DFT results

Within HSE06-D3(BJ)//r2SCAN+rVV10, the etch step (*Si)(*SiH)2SiH + HF(g) + H2O(g) → (*Si)(*SiH)2SiF + H2(g) + H2O(g) (HF replacing H, with H2O as the proton's relay) on H-terminated Si(110) (one H per surface Si atom) (1.25 nm² surface cell) (remark: not checked against measurements) is found to have a coadsorption energy E_coads of both reactant molecules (negative = bound) of -0.65 eV, an E(separated products) − E(separated reactants) of -0.83 eV, an adsorbed product complex energy with respect to the isolated reactants of -1.11 eV and a ΔE for desorbing both volatile reaction products of 0.28 eV.